Calculated properties

MoPO₄ (No. 63); r²SCAN50 (remark: not the ground state); theoretical maximum bandgap in the neighbourhood of the Fermi energy: 6.487 eV; theoretical ε(lowest unoccupied) − ε(highest occupied): 6.487 eV; largest local spin magnetic moment μ_spin: 2.060 μ_B
VNiGe (No. 11); HSE06; theoretical bandgap: 0.00 eV
TiTa₂Te₄ (No. 12); HSE06; net magnetic moment μ: 0.22 μB/atom
WPd₂(100) surface (No. 71), 5.5 Å thick; HSE06; D(E) averaged from about 0.2 eV below to about 0.2 eV above E_F: 0.345 states/eV per atom